HSE06 hybrid DFT run on CuZn₂GaSe₄ [I-4] finished: formation energy = -0.75 eV/atom
r2SCANh run on NaCuSe₂ [P2₁/c] finished: formation energy = -0.60 eV/atom
r2SCAN meta-GGA run on Pr₁₂Ni₆Zn [Im-3] finished: formation energy = -0.19 eV/atom
r2SCAN meta-GGA run on Y₅SbTe₄ [I4/mmm] finished: formation energy = -1.52 eV/atom